Computed values

hafnium zirconium titanium oxide (Hf2ZrTiO8) (P-42m) by PBE (remark: doubtful: it includes the strain energy of another functional's geometry) → formation energy -3.3 eV per atom